Simulation summary

[r²SCAN] HfTaAl4 (P63mc, No. 186): net moment = 0.00 μB per atom
[PBEsol] Th2Ir2Pb (Cmmm): net moment = 0.00 μB per atom